Calculated properties

O2 interstitial in amorphous In2O3, void-adjacent site whose q = 0 configuration is triplet O2 with neither O metal-bound / HISS (remark: a learned potential made the glass; not checked against measurements, and a related check on crystals missed; one site in one model; includes a lasting rearrangement of the glass) / correlation energy U -0.33 eV
N_O defect in a-In-Ga-O (In/Ga = 3/1), avg. over sites / r2SCAN meta-GGA (remark: a learned potential made the glass; not checked against measurements, and a related check on crystals missed; a single hole may be bound too weakly) / correlation energy U -0.08 eV
interstitial C defect in the near-interface region of a SiO2/4H-SiC(11-20) stack, in amorphous SiO2, 4.7 Å from interface 1, coordinated by 2 O and 1 Si in charge state +2 and by 1 O and 2 Si in charge state -2 / HSE06 hybrid DFT (remark: one site in one model; includes a wider rearrangement of the stack; the defect moves or rebonds away from this site; not converged with the cell's size; this method missed its lab check) / disproportionation energy U_eff for 2 D^q → D^(q+1) + D^(q−1), q = +1 -1.73 eV / disproportionation energy U_eff for 2 D^q → D^(q+1) + D^(q−1), q = 0 1.93 eV
H interstitial at the interface of coherently strained Si0.75Ge0.25 on Si(001), 8.3-Å depth in Si0.75Ge0.25 relative to interface 1, 2 Si first neighbours at q = +1 versus 1 at q = -1 / HSE06 hybrid DFT (remark: one site in one model; this method missed its lab check) / disproportionation energy U_eff for 2 D^q → D^(q+1) + D^(q−1), q = 0 -0.49 eV
oxygen vacancy (V_O) close to the interface between amorphous Al2O3 and amorphous SiO2, a-Al2O3 side, 4.4 Å from interface 1, site with 3 Al nearest neighbors / TASK (remark: one site in one model; the same calculation in HSE06 missed its lab check) / disproportionation energy U_eff for 2 D^q → D^(q+1) + D^(q−1), q = -1 -0.34 eV
N occupying the oxygen site in amorphous 1:4:1 In-Ga-Zn oxide, at the oxygen site bound to gallium at 1.81 and 1.87 Å and to zinc at 1.94 Å before defect formation / HSE06 hybrid DFT (remark: a learned potential made the glass; not checked against measurements, and a related check on crystals missed; a single hole may be bound too weakly; one site in one model) / correlation energy U 0.14 eV
molecular O2 interstitial defect in amorphous InZnO (In/Zn = 1/2), averaged over void-adjacent sites / r2SCAN meta-GGA (remark: a learned potential made the glass; not checked against measurements, and a related check on crystals missed) / correlation energy U 0.33 eV
interstitial O2 in a-InGaZnO4 (cooling rate 270 K/ps), at a site beside a void where it rests at charge 0 as a triplet O2 molecule, with O bonded to In at 2.60 Å, and O bonded to Zn at 2.37 Å / HISS (remark: a learned potential made the glass; not checked against measurements, and a related check on crystals missed; one site in one model) / correlation energy U 0.53 eV
near-interfacial nitrogen vacancy in the Si4O5N2/Si(001) system, a-Si4O5N2 side, 2.1 Å from interface 1, site with 3 Si nearest neighbors / TASK (remark: one site in one model; the defect moves or rebonds away from this site; includes a wider rearrangement of the stack; not converged with the cell's size; the same calculation in HSE06 missed its lab check) / disproportionation energy U_eff for 2 D^q → D^(q+1) + D^(q−1), q = 0 0.23 eV
interstitial O in amorphous In-Ga-Zn oxide (In:Ga:Zn = 2:3:1), at a site where it rests at charge 0 as a peroxide ion, with O bonded to Ga at 1.91 Å, In at 2.13 Å, and O bonded to Zn at 2.05 Å, In at 2.25 Å, In at 2.62 Å / r2SCAN meta-GGA (remark: a learned potential made the glass; not checked against measurements, and a related check on crystals missed; a single hole may be bound too weakly; one site in one model) / correlation energy U -0.29 eV
self-localized holes in the peroxide configuration (q = +2) in an amorphous In-Ga-O network with 2 In to every 1 Ga, on atoms within a few Å of an O site at the VBM, initial O–In bond lengths 2.02, 2.07 and 2.14 Å / HSE06 hybrid DFT (remark: a learned potential made the glass; not checked against measurements, and a related check on crystals missed; a single hole may be bound too weakly; one site in one model) / correlation energy U -0.99 eV
interstitial O in amorphous In-Ga-Zn oxide (In:Ga:Zn = 4:2:3), at a site where it rests at charge 0 as a peroxide ion, with O bonded to Ga at 1.96 Å, In at 2.19 Å, and O bonded to In at 2.09 Å, Zn at 2.19 Å, In at 2.64 Å / DD-PBE0 (remark: a learned potential made the glass; not checked against measurements, and a related check on crystals missed; a single hole may be bound too weakly; one site in one model; includes a lasting rearrangement of the glass) / correlation energy U -0.10 eV
O_i defect in amorphous In-Zn oxide, cation ratio In:Zn = 5:1, peroxo site, q = 0 geometry: d(O–Zn) = 1.95 Å, d(O–In) = 2.36 Å, d(O′–Zn) = 2.12 Å, d(O′–In) = 2.15 Å / r2SCAN meta-GGA (remark: a learned potential made the glass; not checked against measurements, and a related check on crystals missed; a single hole may be bound too weakly; one site in one model) / correlation energy U -0.47 eV
interstitial H near the interface of SiO2 on Si(110), 7.7 Å into the Si from interface 1, bonded to 2 Si at charge +1, bonded to 1 Si at charge -1 / TASK (remark: one site in one model; the same calculation in HSE06 missed its lab check) / disproportionation energy U_eff for 2 D^q → D^(q+1) + D^(q−1), q = 0 -0.22 eV
vacant O site near the boundary between Al2O3 and Al0.25Ga0.75N(0001), 1.1 Å into amorphous Al2O3 from interface 2 (N face, (000-1), of Al0.25Ga0.75N), site bonded to 3 Al / TASK (remark: one site in one model; the defect moves or rebonds away from this site; not converged with the cell's size; the same calculation in HSE06 missed its lab check) / disproportionation energy U_eff for 2 D^q → D^(q+1) + D^(q−1), q = -1 0.42 eV
interstitial O2 molecule in amorphous In-Ga-Zn oxide (In:Ga:Zn = 3:1:2), adjacent to a void, where the 0 charge state is a spin-triplet O2 molecule with one O coordinated to In at 2.59 Å and the other to no cation / DD-PBE0 (remark: a learned potential made the glass; not checked against measurements, and a related check on crystals missed; one site in one model) / correlation energy U 0.32 eV